Crystal & Symmetry & Case & Functional & Remark & Result \\
\hline
am-SiO$_2$ with a surface concentration of 4.1 Si-CH$_3$ moieties per nm² & - & Cl atom (bonded to Si of the surface) of reacted Cl2 (split into CH3Cl (with CH3 from the slab, with no bond to the surface) and Cl (on Si)), at a coverage of 0.69/nm² & r²SCAN on r²SCAN+rVV10 geometries & one small patch, and a learned potential made the glass; other products may be lower & Bader charge of Cl (ground state) -0.75 e; Bader charge of Cl (with the core hole, counting its charge) 0.06 e; adsorbate's gain of Bader electrons with the core hole (which overstates the charge transfer) 0.18 \\
monoclinic InGaZnO$_4$ & P2/m & N$_\text{O}$–V$_\text{In}$, row-type Ga/Zn arrangement, net charge: +2, defect symmetry: C1 & HSE06 at r²SCAN's lattice & - & mean distance from N to 2 O neighbours (for the defect's N) 1.250 Å \\
zinc blende Ga0.75Sc0.25N with Al on 25% of the cation sites & - & stress-free, one quasi-random Ga24Sc12Al12N48 cell & r²SCAN+rVV10 & - & effective coordination number of N 3.9; mean bond length of N 1.963 Å \\
β-Si$_3$N$_4$(0001) surface with 6.0 OH/nm² and 6.0 NH/nm² & - & ordered monolayer of the silanetriol C12H12O3Si (O-H* + R-Si(OH)3 → O-Si(OH)2R* + H2O, R = biphenyl-4-yl), 4 molecules/nm², 2 per cell & rev-vdW-DF2 & this kind of calculation missed its lab check; the silanes aren't cross-linked & monolayer thickness (from the uncoated surface's top atom to the molecules', not counting H) 9.7 Å \\
the reaction Rh(EtCp)(cod)* → Rh(cyclo[CH2CH2CHCHCH2CHCHCH])(EtCp)* + H* on Rh(111) & - & cod: 1,5-cyclooctadiene & rev-vdW-DF2 & - & C-H distance in the transition state (breaking bond) 1.57 Å; magnitude of the transition state's imaginary frequency (rigid slab) 867 cm-1; net Bader charge on the adsorbate in the transition state 0.18 e; zero-point correction to the forward barrier -0.15 eV \\
substrate-free HfO$_2$ film with a thickness of 6 cation layers, cut parallel to the (001) plane of the polar Pca21 crystal & - & polar axis: c, biaxial strain: -1.5%, adsorbates: none, face labels: by as-cut polarization & HSE06 on r²SCAN+rVV10 geometries & not checked against measurements & energy of the equally strained crystal that it was cut from relative to the bulk monoclinic (P21/c) phase without strain 98.6 meV per cation \\
(10$\bar{1}$0) face of AlN whose topmost Al atoms each carry one NH$_2$ and whose topmost N atoms each carry one H & - & band of the antisymmetric C-H stretch of CH3 bonded to N (the higher in wavenumber of 2 such; 2 modes per cell) at the reacting site after the step N-H* + Hf(NEtMe)4 → N-Hf(NEtMe)3* + HNEtMe, cell area 0.9 nm² & r²SCAN+rVV10 & the product may have lower forms & mean length of the stretching bonds 1.094 Å \\
initially clean Mo(100) after adsorption of 10.1 F atoms per nm² & - & reaction F(g) → F(surface), 0.79 nm² surface cell & rev-vdW-DF2//r²SCAN+rVV10 & r2SCAN+rVV10 missed its lab check; r2SCAN+rVV10's magnetism here may be an artefact & mean reaction energy (from zero up to this coverage) -5.46 eV \\
Ru(0001) (clean surface) & - & reaction Hf(OtBu)4 → Hf(OtBu)3* + OtBu* (Hf(OtBu)4 = tetrakis(tert-butoxo)hafnium) at a full inhibitor layer of aniline (bound by aniline → C6H6N* + ½ H2; 1.9 per nm²), less one molecule per cell,, 10 Pa gas pressure, 1.57 nm² cell & transition-state theory on optB88-vdW//r²SCAN+rVV10 & not checked against measurements; the product can fall back, so it assumes a further step that takes 1 s; with estimated vibrations & log10 of the net rate per site in s⁻¹, ignoring competing reactions (150 °C) 0.3; log10 of the net rate per site in s⁻¹, ignoring competing reactions (250 °C) -2.3; log10 of the net rate per site in s⁻¹, ignoring competing reactions (350 °C) -4.7 \\
amorphous indium-zinc oxide (1:1 In:Zn) & - & O atom (bonded to 3 In and 1 Zn; 3.15 Å from the defect) at interstitial H (charge +1; as a hydroxyl; nearest metals Zn at 2.5 Å, In at 2.6 Å, In at 2.6 Å, Zn at 2.6 Å and Zn at 2.9 Å) & LAK on r²SCAN geometries & such values missed their lab check; a learned potential made the glass; includes a lasting rearrangement of the glass & quadrupole coupling C_Q of ¹⁷O -1.96 MHz \\
N$_2$O/r-TiO$_2$(110) (clean) & - & non-dissociative adsorption, θ = 0.87 nm⁻² & ωB97M-V//r²SCAN+rVV10 & depends on the slab's thickness & adsorption energy (negative if bound) -0.57 eV \\
clean Si(111)-2×2 with adatoms & - & band of the antisymmetric P-H stretch of PH2 bonded to Si (one mode per cell) at the reacting site after the step PH3(g) → PH2* + H* (at an adatom and the nearest rest atom (bare Si and bare Si)), cell area 1.5 nm² & rev-vdW-DF2 & the product may have lower forms & harmonic wavenumber 2269 cm-1 \\
substrate-free ZrO$_2$ film with a thickness of 6 cation layers, cut parallel to the (010) plane of the polar Pca21 crystal & - & polar c axis, 2 O replaced with F (2 F per O) on each face of a 27 Å² surface cell & PBEsol on r²SCAN+rVV10 geometries & not checked against measurements; it may have no barrier to the lower form; only metastable & surface energy (mean of both faces, relative to the crystal and free HF and H2O at 0 K) -0.9 J/m2; energy relative to the bulk monoclinic (P21/c) phase and free HF and H2O at 0 K -209.8 meV per cation; energy change from the bare film (per O replaced by 2 F, taking up HF and giving off H2O, negative if favorable) -2.216 eV; magnitude of the difference between its faces' vacuum levels 1.68 eV \\
tetragonal (P42/nmc) HfO2 with Pb on 9.38% of the cation sites and compensating vacancies on 4.69% of the O sites & - & stress-free, one quasi-random Hf29Pb3O61 cell & r²SCAN+rVV10 & not checked against measurements; the tetragonal cell is distorted, and is tetragonal only on average & mean optical permittivity 4.90 \\
Si$_3$N$_4$ on the polar planes of Al$_{0.25}$Ga$_{0.75}$N & - & N atom (bonded to 3 Si at 1.74 to 1.82 Å; 1.8 Å from the defect's centre; 1.8 Å into the amorphous Si3N4 from the interface at the N face (000-1) of Al0.25Ga0.75N) at a Si dangling bond (backed by three N) (charge 0; spin moment 1 μB; 1.0 Å into the amorphous Si3N4 from the interface at the N face (000-1) of Al0.25Ga0.75N) in a stack & PBEsol ΔSCF on HSE06 geometries & atoms' shifts narrowly missed their lab check; one small model of the interface; includes this model's interface dipole & initial-state part of the N 1s shift (relative to the mean line inside the Al0.25Ga0.75N without the defect) 0.01 eV; final-state (screening) part of the N 1s shift (relative to the mean line inside the Al0.25Ga0.75N without the defect) 0.37 eV \\
Ruddlesden-Popper Sr3Ti2O7 with 2 La for Sr and 2 Na for Sr in 2 formula units & - & lowest arrangement found, stress-free, space group Cc, the ideal Ruddlesden-Popper cell's axes a ≤ b & r²SCAN+rVV10 & not checked against measurements; includes local shifts around the defects & mean polar displacement of Ti along a 0.006 Å; mean polar displacement of Ti along b 0.006 Å; mean polar displacement of Ti along c 0.098 Å \\
gaseous CHBr & - & name: bromomethylene & ωB97M-V//ωB97X-D3(BJ) & a ground state's spin is unsure & electronic energy of the triplet relative to the singlet 0.26 eV \\
the gas-phase dissociative ionization e⁻ + CH2C≡CH → CHCCH⁺ + H + 2 e⁻ & - & parent molecule: propargyl radical & r²SCAN-D4//ωB97X-D3(BJ) & not checked against measurements & thermochemical threshold energy at 0 K 13.04 eV \\
N-site-doped GaN (P63mc, [Te]/([Te]+[N]) = 2.78%, N_Te = 1.2×10²¹ cm⁻³) & - & periodically repeated neutral dopants, lattice constants fixed at the undoped r2SCAN values, no SOC & HSE06 on r²SCAN geometries & not checked against measurements; the valence band edge is ill-defined & mean energy of the Te p level in the valence band (above the valence band edge) -0.17 eV; bottom of the Te p level in the valence band (above the valence band edge) -0.30 eV; top of the Te p level in the valence band (above the valence band edge) -0.13 eV; filling of the Te p level in the valence band 100 %; share on Te of the Te p level in the valence band 28 % \\
cubic In$_2$O$_3$ & - & N$_\text{O}$–Si$_\text{In}$, +1 charge state, spin-1/2, at the In site with 6 O neighbors at an average distance of 2.19 Å, near-C1 symmetry & PBEsol on HSE06 geometries & this charge is never the stable one & net spin on all the In atoms -0.01 electrons; net spin on all the N atoms 0.84 electrons; net spin on all the O atoms 0.17 electrons; net spin on all the Si atoms 0.00 electrons \\
oxidative addition reaction RhCl₃ + H₂ → RhH₂Cl₃ in the gas phase & - & - & PW6B95-D3(BJ)//ωB97X-D3(BJ) & the same calculation in ωB97M-V missed its lab check on activation energies; a ground state's spin is unsure; one step's saddle wasn't found in DFT; a far lower saddle may exist & transition-state enthalpy at 298 K (relative to the separated reactants, singlet path, step 2 of 2) 12.2 kJ/mol \\
gas-phase dissociative electron attachment e⁻ + SnCl3(NMe2) → SnCl3⁻ + NMe2 & - & - & ωB97M-V//ωB97X-D3(BJ) & not checked against measurements & thermochemical threshold energy at 0 K -1.61 eV \\
V_O–N complex near the a-SiO$_2$/a-InGaZnO$_4$ interface, model 2 & - & depth in a-SiO$_2$ = 1.7 Å, relative to interface 1 & DFT (r2SCAN) & one site in one model; includes a wider rearrangement of the stack; not checked against measurements & passivation reaction energy (negative if exothermic) exchanging atoms with N2 molecules (Fermi level at mid-gap of amorphous InGaZnO4) 0.37 eV; passivation reaction energy (negative if exothermic) from NH3, releasing 3/2 H2 (Fermi level at mid-gap of amorphous InGaZnO4) 1.36 eV \\
amorphous Ga-Zn oxide (Ga:Zn = 5:1) & - & Zn atom (bonded to 4 O at 1.92 to 2.08 Å) (the lower in coupling of 2 such), defect-free, quenched sample 2 & LAK on r²SCAN geometries & such values missed their lab check; a learned potential made the glass & quadrupole coupling C_Q of ⁶⁷Zn -14.4 MHz \\